Compound & Case & Method & Volume per cation site (at the transition state) [Å³] & Theoretical band gap (at the transition state) [eV] \\
\hline
polar orthorhombic (Pca21) Hf0.5Zr0.5O2 with Sn on 6.25% of the cation sites & (001) film at 0% biaxial strain, one quasi-random Hf15Zr15Sn2O64 cell, uniform polarization reversal with the polar and spacer layers swapping roles & r²SCAN+rVV10 & 33.58 & 4.57 \\